1. trigonal U₂O₂S [P-3m1]: r²SCAN largest atomic moment 2.09 μB, magnetisation 0.00 T, size of the spin polarisation at Fermi level 0.0 %
2. Sc2Mn3Ir [P63/mmc]: r²SCAN formation energy -0.5 eV per atom
3. FeSiF6 [C2]: r2SCAN+U volume 11 Å³ per atom
4. cubic Ba₂HgBi₆ [Fm-3m]: r2SCAN+rVV10 magnetic moment 0.0 μB per atom
5. orthorhombic Hf₂(CN₂)N₂ [Immm]: r²SCAN calculated band gap 2.4 eV
6. CdI2 [R3m]: r2SCAN+rVV10 density 5.65 g/cm³, energy above competing phases -80 meV/atom, cohesive energy 2.12 eV/atom; vs experiment: CdI2 (phase not stated): cohesive energy 1.82 eV per atom (heats of formation); CdI2 (α (C6), P-3m1): density 5.67 g/cm³
7. Ba3Sb2 [Cmcm]: r²SCAN formation energy -1.2 eV per atom; vs experiment: Ba3Sb2 (phase not stated): formation enthalpy -175 kcal/mol, or -1.518 eV/atom (298 K)
8. CsCl-type TmAu: GGA-PBE bulk modulus 93 GPa
9. ScUS3 [Cmcm]: r2SCAN+rVV10 volume 21 Å³ per atom
10. V2O5 [I213]: r²SCAN density 1.49 g/cm³, cohesive energy 5.77 eV/atom; vs experiment: V2O5 (Pmmn): density 3.357 g/cm³; V2O5 (orthorhombic, Pmmn): cohesive energy 3802 kJ/mol (atomization energy at 0 K)
11. monoclinic NaMnCl₄ [P2₁/c]: r2SCAN+U+rVV10 formation energy -1.5 eV per atom
12. Ra2SrMoO6 [I4/m], compare: mixture: GGA-PBEsol volume in PBEsol 15.94 Å³ per atom, formation energy in PBEsol -2.653 eV per atom
13. hexagonal YbYGa₄ [P6/mmm]: r²SCAN bulk modulus 69 GPa
14. monoclinic LiNiScV₂O₈ [Cm], element: Li: r2SCAN+U calculated band gap with all the Li removed 0.56 eV
15. hexagonal Nb₂OsAl₃ [P6₃/mmc]: r²SCAN formation energy -0.5 eV per atom
16. monoclinic Na₂SrCo(PO₄)₂ [P2₁/c], element: Na: r²SCAN mean binding energy of the Na 3.73 eV per atom, mean voltage for removing all the Na 3.73 V, swelling with the Na, against the emptied crystal 11.2 %, energy above rivals with all the Na removed 37 meV per atom, specific energy as a cathode for Na 522 Wh/kg
17. cubic Mg₅Sb₂Te₂ [F-43m]: r²SCAN volume 32 Å³ per atom
18. orthorhombic YSc₂Ir [Pnma]: r²SCAN formation energy -0.6 eV per atom
19. orthorhombic CsCaBr₂Cl [Pnma]: GGA-PBE density 3.36 g/cm³, energy above competing phases 15 meV/atom, cohesive energy 3.46 eV/atom
20. orthorhombic FeCoIr₂ [Pmm2]: r²SCAN calculated band gap 0.0 eV
21. orthorhombic iron oxyfluoride [Pbca]: r2SCAN+U volume 12 Å³ per atom
22. cubic La₃Rh₃Sb₄ [I-43d]: r²SCAN magnetic moment 0.0 μB per atom
23. cubic ScNi₄Pb [F-43m], double counting: fixed, kelvin: 600: PBEsol+DMFT at 600 K with a fixed double counting magnetic ions' share of the states at the poorer edge of the gap by DMFT, taken as 0 if there is no gap or a wide band sets it 0.0 %
24. Ta3Co3C [Fd-3m]: r²SCAN (remark: the magnetic order is undecided) magnetic moment 0.6 μB per atom